Computed values

| Compound | Symmetry | System | Method | Result |
|---|---|---|---|---|
| Ta4NbW intermetallic | C2/m | +1.6% equibiaxial strain in (010) | r²SCAN | longest Nb bond length in the first coordination shell 2.858 Å; strain component in the direction normal to (010) -1.636 % |
| TaNbBi2 intermetallic | Pmm2 | -1% equibiaxial strain in (010) | r²SCAN | longest Nb bond length in the first coordination shell 2.883 Å; strain component in the direction normal to (010) 1.321 % |
| PdNb2S4Se2 | C2/m | uniaxial strain ε = +0.5% along [010] | r2SCAN+D3(BJ) | longest Nb bond length in the first coordination shell 2.624 Å; average strain perpendicular to the loading direction -0.097 % |
| Nb5Ga | P2/m | +0.75% uniaxial strain along [100] | r²SCAN | longest Nb bond length in the first coordination shell 3.432 Å |
| hafnium niobium vanadium sulfide (Hf2NbV5S12) | P1 | +3.6% equibiaxial strain in (001) | HSE | longest Nb bond length in the first coordination shell 2.911 Å; strain component in the direction normal to (001) -1.529 % |
| barium lanthanum niobium oxide (Ba2LaNbO6) | C2/m | uniaxial strain ε = +1% along [010] | r²SCAN | longest Nb bond length in the first coordination shell 2.009 Å; average strain perpendicular to the loading direction -0.282 % |
| NbNi3 intermetallic | Pmmn | -0.8% equibiaxial strain in (010) | r²SCAN | longest Nb bond length in the first coordination shell 2.599 Å; strain component in the direction normal to (010) 0.646 % |
| NbPd2 intermetallic | Immm | -1% equibiaxial strain in (100) | r²SCAN | longest Nb bond length in the first coordination shell 2.858 Å; strain component in the direction normal to (100) 1.105 % |
| Nb2Pd3 intermetallic | Immm | uniaxial strain ε = +1.5% along [010] | r²SCAN | longest Nb bond length in the first coordination shell 2.984 Å; average strain perpendicular to the loading direction -0.591 % |
| yttrium niobium selenide (YNbSe4) | C2/c | +2% equibiaxial strain in (010) | r²SCAN | longest Nb bond length in the first coordination shell 2.730 Å; strain component in the direction normal to (010) -1.699 % |